{"formula": "ScTi2Co3", "sg": "P4/mmm", "case": "(213) surface", "xc": "r2SCAN", "E_surf [J m⁻²]": 2.42}
{"formula": "Ca2LiSi2", "sg": "No. 12", "case": "compare: mixture", "xc": "PBEsol", "GGA-PBEsol atomic volume [Å³ per atom]": 21.71, "E_form at the PBEsol level [eV atom⁻¹]": -0.459}
{"formula": "Co5Ni", "sg": "P-62m", "xc": "r2SCAN", "ρ_calc [g/cc]": 9.23, "energy relative to the most stable decomposition products [meV atom⁻¹]": 23, "cohesive energy [eV atom⁻¹]": 4.71, "density of states at the Fermi energy [per eV per atom]": 0.84}
{"formula": "Ba2MnO4", "sg": "I4/mmm", "xc": "r²SCAN+U", "modulus of rigidity (G) [GPa]": 57, "elastic modulus (E) [GPa]": 145}
{"formula": "Ti3Si", "sg": "P63/mmc", "xc": "r2SCAN", "magnetic moment [μB per atom]": 0.00}
{"formula": "MgCuAs", "sg": "F-43m", "xc": "r2SCAN", "energy of the ZrBeSi-type phase relative to this phase [meV atom⁻¹]": 37}
{"formula": "ZrCaP2", "sg": "No. 166", "xc": "r2SCAN", "calculated bandgap energy [eV]": 0.00}
{"formula": "BaHf(BO3)2", "sg": "R-3c", "xc": "r2SCAN", "modulus of rigidity (G) [GPa]": 38, "elastic modulus (E) [GPa]": 101}
{"formula": "Al2NiY", "sg": "No. 63", "xc": "r2SCAN", "E_form [eV atom⁻¹]": -0.68}
{"formula": "Nb6Mn3O11 (0001)", "sg": "No. 164", "xc": "r2SCAN", "work function Φ [eV]": 3.93}
{"formula": "AlNi5Fe2", "sg": "No. 123", "xc": "r2SCAN", "E_form [eV atom⁻¹]": -0.24}
{"formula": "double perovskite InLiK2F6", "xc": "r2SCAN", "ρ_calc [g/cc]": 3.77, "energy relative to the most stable decomposition products [meV atom⁻¹]": -11, "cohesive energy [eV atom⁻¹]": 4.13}